Simulation summary

Σ7 (0001) twist grain boundary in hcp Ru; LAK + Landauer transport (remark: the same calculation in r2SCAN missed its lab check); specific resistance: 0.633 fΩ m²; mean reflection coefficient for electrons: 51.8 %; G/A (Landauer): 0.8171 ×10¹⁵ S/m²